DFT results

MoC in P-6m2, Bi migration by the vacancy mechanism, on Mo's site, paired with a vacancy of Mo by r²SCAN → Bader charge of Bi in the lowest-energy configuration 0.67 e, m_Bi, lowest-energy state 0 Bohr magnetons, relaxation volume in the lowest-energy state 5.7 Å^3, d_min(Bi-C) in the lowest-energy configuration 2.27 Å, d_min(Bi-Mo) in the lowest-energy configuration 2.90 Å
N3Nb4 in No. 139, Bi diffusion via vacancies, substituting for Nb, as a complex with a vacant Nb site by r²SCAN → q_Bader(Bi) at the transition state 0.15 e, local magnetic moment on Bi in the transition state 0 Bohr magnetons, V_rel (saddle point) 10.3 Å^3, d_min(Bi-N) at the TS 2.53 Å, d_min(Bi-Nb) at the TS 2.72 Å
Ge, pair made of substitutional Bi and substitutional C, at the measured lattice, charge +1, atom: Bi with 1 C at 2.39 Å and 3 Ge at 2.73 Å, part of the defect by r²SCAN → Bi Bader charge q (ground state) 0.33 e
Ir in Fm-3m, Bi on Ir's site by r²SCAN → q_Bader(Bi) 0.95 e, Bi magnetic moment 0 Bohr magnetons, relaxation volume 8.2 Å^3, d_min(Bi-Ir) 2.78 Å
CNTi2 in No. 141, Bi incorporated on the N sublattice, ordered phase of the alloy by r²SCAN → q_Bader(Bi) -0.58 e, Bi magnetic moment 0 Bohr magnetons, relaxation volume 24.8 Å^3, d_min(Bi-Ti) 2.45 Å, d_min(Bi-C) 3.05 Å, d_min(Bi-N) 3.07 Å
an extra Bi atom in porous organosilicate glass (SiCOH) with two methyl groups to three Si, charge +1, mean over cells' lowest sites by r²SCAN (remark: the glass is a bond-switching model) → QTAIM charge of Bi 1.15 e, spin moment of the whole cell (N↑ − N↓) 0.7 Bohr magnetons